Calculated properties

- wurtzite GaN in P63mc, Al on Ga's site next to interstitial N, charge 0, spin 1/2, about C1 symmetry, nucleus: Ga with 4 N at 1.91 to 1.95 Å, 5.38 Å from the atom with the most spin: PBEsol on HSE06 geometries (remark: the isotropic part lacks core polarization) isotropic ⁶⁹Ga hyperfine coupling a 12.3 MHz, axial ⁶⁹Ga hyperfine coupling b (A∥ = a + 2b) 1.34 MHz